Simulation summary

Formula  Space group  System  Functional  Remark  Result
monoclinic InAlSb₂  Cm  +1.5% (010) biaxial strain  PET-MAD-S 1.6 (machine-learned potential)  -  E_strained − E_unstrained 3.871 meV/atom; mean in-plane stress σ_∥ (positive = tensile) 1.299 GPa
Sr2LaTaO6  Pmm2  at 2 GPa  GGA-PBEsol  doubtful  hole eff. mass (directional harmonic avg.) 2.826 mₑ